Calculated properties

Task: estimate the DFT-r2SCAN result for MnAl2Si (No. 194) (anion: Si).
Answer: hydrolysis energy (forming SiH4) -2.74 eV per H₂O